crystal, symmetry, functional, plasma energy of the free electrons [eV]
Sc4In3Al, P4/mmm, "r²SCAN, from the optical spectrum", 3.62